DFT results

compound	space group	case	observed	theory	remark	result
AlBN2	P-4m2	+1.2% shear strain between [100] and [001]	-	PET-MAD-S 1.6+D3(BJ) (machine-learned potential)	without LO-TO splitting	top optical phonon 968 cm⁻¹
HfV2MoN4	P2/m	-2.4% biaxial strain in the (001) plane	-	DFT-PBE	-	lattice constant a 4.843 Å; lattice constant b 2.817 Å; lattice constant c 5.621 Å; density 9.361 g/cm³; mean distance to the nearest neighbour 2.119 Å; shortest distance from V to its first shell of neighbours 2.109 Å
YAlO3	R32	at 2 GPa	-	DFT-r2SCAN	-	theoretical band gap 4.87 eV
CrZrN<sub>2</sub>	P-6m2	-	-	DFT-PBEsol	not the ground state	energy of formation -1.04 eV per atom
MnCr2S4	C2/m	-1.2% uniaxial strain along [010]	unstrained MnCr2S4 (spinel, Fd-3m): saturation moment per atom 0.171 μB (1.5 K, extrapolated to zero field, magnetization)	DFT-PBEsol	-	net moment 0.17 μB per atom
Ti<sub>3</sub>NbSi<sub>2</sub>Ge<sub>2</sub>	Pmmm	-	-	DFT-PBEsol	-	volume 15.2 Å³ per atom
Ge<sub>3</sub>Si<sub>3</sub>N<sub>8</sub>	C2	-	-	PET-OMat-S (machine-learned potential)	-	volume 10.7 Å³ per atom
AlFe<sub>3</sub>H	Pm-3m	-	-	DFT-PBEsol	-	lattice constant a 3.635 Å; density 6.761 g/cm³; mean distance to the nearest neighbour 1.968 Å; shortest distance from Al to its first shell of neighbours 2.570 Å; longest distance from Al to its first shell of neighbours 2.570 Å